## ordered Cd0.5Zn0.5O (space group R3m, no. 160), +1% equibiaxial strain in (0001)
PBEsol0 results
calculated electronic band gap: 1.94 eV

## YNbCoAu (space group Amm2), -1.5% uniaxial strain along [001]
PBEsol results
cell volume per atom: 18.1 A^3/atom

## Ba2ScTaO6 (space group Pmm2)
RPBE results
me*: 0.49 m_0

## Pb2HfSnO6 (space group P4/mmm), at 4 GPa
PBEsol results
dilatation ΔV/V: -2.176 %

## tetragonal Ag2HgI4, -1.2% equibiaxial strain in (001)
PBEsol results
strain energy: 0.634 meV atom⁻¹
direction-averaged in-plane stress σip (positive for tension): -0.237 GPa

## RbCdSb (space group P4/nmm, no. 129), +2.4% equibiaxial strain in (001)
optB88-vdW results
frequency of the lowest Γ-point optical mode (negative values denote imaginary frequencies): 40.40 cm⁻¹

## PdCdSi (space group Fmmm, no. 69)
PET-MAD-S 1.6 (machine-learned potential) results
cell volume per atom: 17.0 A^3/atom

## MnFeCo3Ni3 (space group Pmm2, no. 25), at the lattice parameters of MnFePd3Ni3
PBEsol results
electronic density of states near the Fermi level (within about 0.2 eV): 1.143 states/eV per atom
degree of spin polarisation around EF: -61.69 %
largest on-site spin moment: 3.390 μ_B